DFT results

HfZr2O6 (hafnium zirconium oxide) (Cm); r2SCAN+D3(BJ) (remark: without LO-TO splitting); highest phonon wavenumber at q = 0 (without LO–TO splitting): 780 1/cm
ordered Ge0.625Sn0.375 (R3m); PBEsol (remark: without LO-TO splitting); highest phonon wavenumber at q = 0 (without LO–TO splitting): 252 1/cm